First-principles data

Within PBEsol, Pb2Cd2S3Te in Cm (+1.6% uniaxial strain along [010]) is found to have a strain energy per atom of 1.070 meV atom⁻¹ and a tension-positive uniaxial stress of 0.859 GPa.